Simulation summary

With VASP (PBEsol, Makov-Payne), we obtain for HfO2 with a vacant four-coordinated site next to niobium and strontium under Δμ(O) = −1.8 eV conditions a thermodynamic trap depth for the first electron of 1.60 eV, an optical trap depth of the first electron of 2.56 eV and a correlation energy (U) of 0.502 eV.